Simulation summary

crystal	system	theory	result
monoclinic hafnium dioxide	pair made of Sc on the Hf site and an O vacancy defect, charge 0, spin 1/2, on the O site with 3 Hf at a mean 2.08 Å, about C1 symmetry, nucleus: Hf with 7 O at 2.05 to 2.25 Å, 3.38 Å from the atom with the most spin	PBEsol on HSE06 geometries	net spin on the atom (in its Voronoi cell) 0.007 electrons
4H-carborundum	pair made of O on the C site and Ti on the Si site, 4H polytype, charge -1, spin 1/2, on the hexagonal site of C and the quasi-cubic site of Si, about Cs symmetry, nucleus: Si with 4 C at 1.84 to 1.89 Å, 3.32 Å from the atom with the most spin, mean of 2 alike	DFT-HSE06	net spin on the atom (in its Voronoi cell) 0.007 electrons; net s spin on the atom (in its PAW sphere) 0.002 electrons; net p spin on the atom (in its PAW sphere) 0.003 electrons